First-principles data

We ran r2SCAN+rVV10 on a neutral Sb atom on N's site in H-terminated GaN(0001) (H on three top atoms in four, 1.05 nm² cell) and found that its Bader charge of Sb in the sixth atomic layer is -0.70 e.